1. layered hexagonal GaN alloyed with Ca and Sn (4.17% and 4.17% of the cation sublattice, respectively), flat layers imposed, stress-free, one quasi-random Ga44Ca2Sn2N48 cell: PBEsol (remark: not checked against measurements) a-axis lattice parameter 3.353 Å, unit-cell edge c 4.712 Å
2. B3-type AlN with cation-site occupancies of 6.25% Mg and 2.08% W, stress-free, one quasi-random Al44Mg3WN48 cell: r2SCAN+rVV10 (remark: not checked against measurements) a-axis lattice parameter 4.394 Å
3. cubic rocksalt (B1) AlN with indium and lutetium substituting 8.33% and 8.33% of the cations, respectively, stress-free, one quasi-random Al40In4Lu4N48 cell: LDA (remark: not checked against measurements) a-axis lattice parameter 4.147 Å
4. rock salt Al0.67Sc0.33N with C on 4.17% of the anion sites and O on 4.17% of the anion sites, stress-free, one quasi-random Al32Sc16C2N44O2 cell: r2SCAN (remark: not checked against measurements) a-axis lattice parameter 4.229 Å
5. Re (P63/mmc): RPBE (remark: in r2SCAN the structure is unstable, or nearly so, even before it's strained) a-axis length 2.783 Å, unit-cell edge length c 4.499 Å
6. layered hexagonal GaN alloyed with Li and P (12.5% and 12.5% of the cation sublattice, respectively), flat layers imposed, stress-free, one quasi-random Ga36Li6P6N48 cell: LDA (remark: not checked against measurements) a-axis lattice parameter 3.252 Å, unit-cell edge c 4.560 Å
7. Mg-doped wurtzite ZnS with Mg on 33.3% of cation sites, stress-free, one quasi-random Zn32Mg16S48 cell: PBEsol (remark: not checked against measurements) a-axis lattice parameter 3.859 Å, unit-cell edge c 6.293 Å
8. cubic rocksalt (B1) AlN with strontium and titanium substituting 12.5% and 12.5% of the cations, respectively, stress-free, one quasi-random Al36Sr6Ti6N48 cell: r2SCAN+rVV10 (remark: not checked against measurements) a-axis lattice parameter 4.317 Å